First-principles data

Compound	Space group	Theory	Index of refraction	Birefringence	lab value
Ag1 F3 Pb1	No. 161	r2SCAN, of the electrons alone, at long wavelengths	1.902	0.129	-
Nb2 O5	No. 5	r2SCAN, of the electrons alone, at long wavelengths	2.284	0.029	Nb2 O5 (B, C2/c): refractive index 2.64 (at 632.8 nm)
Be1 C1 N2	No. 7	r2SCAN, of the electrons alone	2.065	0.688	-
Al2 Mg1 O4	No. 155	r2SCAN, of the electrons alone, at long wavelengths	1.506	0.035	Al2 Mg1 O4 (spinel, Fd-3m): refractive index 1.71 (single crystal, at 589 nm, refractometer)